Simulation summary

r2SCAN+rVV10 run on wurtzite AlN co-doped with Ca (16.7% of cation sites) and Zr (16.7% of cation sites), Al₃₂Ca₈Zr₈N₄₈ SQS (one configuration), (0001) film strained biaxially by +3%, homogeneous +P to -P or reverse switching through the layered hexagonal structure finished: mean displacement of the anion sublattice relative to the cation sublattice = 0.932 Å, average effective charge carried by an anion during switching = -3.14 e
r2SCAN+rVV10 run on polar o-Hf₀.₅Zr₀.₅O₂ with 3.12% of the cations replaced by Ba and 1.56% of the O sites left vacant as compensation, (111) film, +2% biaxial strain, Zr₁₆Hf₁₅BaO₆₃ SQS cell, homogeneous polarization switching with polar and spacer layers interchanged finished: mean displacement of the anion sublattice relative to the cation sublattice = 0.503 Å, average effective charge carried by an anion during switching = -1.95 e
r2SCAN+rVV10 run on Pca2₁ ZrO₂ with Zn on 3.12% and W on 3.12% of the cation sites, zero stress, single Zr₃₀ZnWO₆₄ SQS, homogeneous polarization switching via Pbcm, O ions crossing the cation planes finished: mean displacement of the anion sublattice relative to the cation sublattice = 0.709 Å, average effective charge carried by an anion during switching = -2.02 e
r2SCAN+rVV10 run on polar orthorhombic (Pca21) HfO2 with Se on 3.12% of the anion sites, stress-free, Hf32O62Se2 cell, uniform polarization reversal with oxygen crossing the cation planes, through Pbcm finished: mean displacement of the anion sublattice relative to the cation sublattice = 0.598 Å, average effective charge carried by an anion during switching = -2.07 e